Task: estimate the evGW0@r2SCAN result for Al2BP3 [P3m1] (uniaxially strained by +3% along [0001], zero transverse strain).
Answer: calculated min. direct gap 2.369 eV